Calculated properties

* interstitial O at the 180° DW on (100) in polar o-Hf0.5Zr0.5O2 (Pca21), opposite tetragonal pattern on the two sides of the wall, polar layers matched, alternating cation layers along c, in the -2 charge state, at (0, 0, 0.5) of the non-polar parent cell, 51 Å² wall area per defect, oxygen crosses the cation plane during wall motion: PBEsol on r²SCAN+rVV10 geometries (remark: not checked against measurements; the extra O can hold its layer partly reversed; the wall slides freely from some places; a well on the path isn't counted; uncorrected for its images' field, which can attract the wall) overall energy barrier for the domain wall to pass the defect, easier direction 0.498 eV, overall barrier to wall passage through the defect, higher-barrier direction 0.539 eV
* V_O near the SiO2/Al0.25Ga0.75N interface on the polar faces of Al0.25Ga0.75N, 1.4 Å into the amorphous SiO2 from interface 1, the metal face, (0001), of Al0.25Ga0.75N against SiO2, total charge +1, reaction: H in the O vacancy → the vacancy + H on a nearby anion: r²SCAN + transition-state theory with a kT/h prefactor (remark: one path at one site in one model; the products have a lower arrangement; not checked against measurements) zero-point-corrected log10 of the reverse reaction rate in s⁻¹ at 125 °C -6.3, zero-point-corrected log10 of the reverse reaction rate in s⁻¹ at 400 °C 1.8
* Y-doped tetragonal (P42/nmc) ZrO2 with Y on 12.5% of cation sites and compensating vacancies on 3.12% of O sites, Zr28Y4O62 SQS supercell, one configuration, matched to the polar phase's (001) plane at 0% biaxial strain, own lowest-energy orientation: r²SCAN+rVV10 (remark: not checked against measurements; the tetragonal cell is distorted, and is tetragonal only on average) smallest pseudocubic lattice constant 5.101 angstrom, intermediate edge length of the pseudocubic cell 5.113 angstrom, longest edge of the pseudocubic cell 5.283 angstrom
* monoclinic hafnium oxide, Lu_Hf-Ti_Hf associate, charge +1, spin 1, about C1 symmetry, nucleus: O with 1 Ti at 2.08 Å and 2 Hf at 2.23 to 2.27 Å, with the most spin: HSE06 integrated p spin density inside the atomic PAW sphere 0.665 electrons